Calculated properties

BiSb3Te6, (010) film, about 8 Å thick (on the ordered crystal's own axes), with Se for the outermost Te
functional: GGA-PBEsol
ionization energy: 4.91 eV

Mo2SSe2Te [Cm]
functional: PET-OMat-S+D3(BJ) (machine-learned potential)
Hill shear modulus: 33.05 GPa
Young's modulus (Voigt–Reuss–Hill average): 82.00 GPa
Poisson's ratio νH in the Hill approximation: 0.240

RhPtPd6 [P4/mmm], Co_Pd center (next to 8 Pd, 2 Pt and 2 Rh), 1 in 24
functional: GGA-PBEsol
DOS within ~0.4 eV of EF: 1.572 states/eV per atom
spin polarisation in the vicinity of the Fermi level: -8.09 %
maximum site-projected spin moment: 2.202 μ_B

Ag5Au3Al6 [Amm2]
functional: GGA-PBEsol
mean atomic volume: 16.1 Å3/atom